Simulation summary

Sc₄O(041) surface (space group Cmce) by r2SCAN meta-GGA => surface energy σ 1.24 J m-2
BeMn₃Nb₂(011̄5) surface (space group R3̄m), without spin polarization by GGA-PBEsol => surface energy σ 3.13 J m-2